Calculated properties

[r2SCAN+rVV10] InTe(111) on Bi₂Te₂Se(0001), fit 2: shortest nearest-neighbour distance across the interface = 3.20 Å, dipole potential step across the interface = -0.173 eV
[r2SCAN+rVV10 with HSE06 band edges] tetragonal BaTiO₃(100)/AlInAs₂(100) [zincblende (110)] heterostructure: valence band offset (BaTiO₃ relative to AlInAs₂) = -2.90 eV, conduction band offset (BaTiO₃ relative to AlInAs₂) = -1.01 eV
[r2SCAN meta-GGA] spinel ZnGa₂O₄ [Fd3̄m, cubic]: compression modulus = 197 GPa; vs expt.: bulk modulus 233 GPa (spinel)
[r2SCAN+rVV10] B₆O(0001) on hexagonal MoTe₂(0001): work of separation (WoS) = 0.675 J/m2, shortest nearest-neighbour distance across the interface = 2.42 Å, dipole potential step across the interface = 0.380 eV
[r2SCAN+rVV10] monolayer GaTe on In(101): energy per unit area to separate the interface into unrelaxed slabs = 0.337 J/m2, interface distance d = 3.41 Å, work function Φ of the contact = 3.90 eV, vacuum-level shift ΔE_vac upon sheet adsorption = 0.0328 eV
[r2SCAN+rVV10] AlB2-type YSi₂(101̄0) on CoAl₂O₄(100) (remark: this method failed a lab check: work of separation): work of separation (WoS) = 1.80 J/m2
[r2SCAN+rVV10 with HSE06 band edges] NaI(100)/GeS(100) heterostructure: valence band offset (NaI relative to GeS) = -1.03 eV, conduction band offset (NaI relative to GeS) = 1.75 eV
[r2SCAN+rVV10 with HSE06 band edges] CaAgP(101̄0)/cubic GeTe(111) heterostructure: valence band offset (CaAgP relative to GeTe) = -0.224 eV, conduction band offset (CaAgP relative to GeTe) = -0.364 eV
[r2SCAN+rVV10 with HSE06 band edges] Pm-3m HfRu(100) on I4/m Ga2Te5(101), fit 2 (remark: this method failed a lab check: a barrier's change between two metals on one substrate): Schottky barrier Φn = 1.11 eV, Schottky barrier Φp = 0.389 eV
[dielectric-dependent PBE0] 4H-SiC covered by a-Er₀.₅Si₀.₅O₁.₅N₀.₁₇ (remark: a learned potential made the glass; 4f levels left out): computed insulator band gap = 6.40 eV
[HSE06 + spin-orbit coupling] AlGaN (Al content 6.25%)/GaN interface, (0001) orientation, at the in-plane lattice constant of AlN (remark: this method failed a lab check: barrier for holes): valence band offset (Al₀.₀₆₂₅Ga₀.₉₃₇₅N relative to GaN) = -0.0565 eV
[r2SCAN meta-GGA] tetragonal Nb₂V [I4/mmm, tetragonal], (105) slab: workfunction = 4.02 eV
[r2SCAN+rVV10 with HSE06 band edges] V(100)/monoclinic ZrO₂(110) stack (remark: this method failed a lab check: a barrier's change between two metals on one substrate): Schottky barrier Φn = 0.955 eV, Schottky barrier Φp = 4.25 eV
[r2SCAN meta-GGA] tetragonal V₄C [I4₁/amd, tetragonal]: formation enthalpy = -0.25 eV/atom
[r2SCAN+rVV10] 1L-MoS₂/1L-WSeTe: adhesion energy = 18.0 meV Å⁻², interlayer separation = 3.64 Å, interlayer dipole step = 0.141 eV
[r2SCAN with HSE06 band edges] Re₃Ta on an a-HfSiO₄ substrate (remark: a learned potential made the glass; doubtful): Schottky barrier Φp = 4.50 eV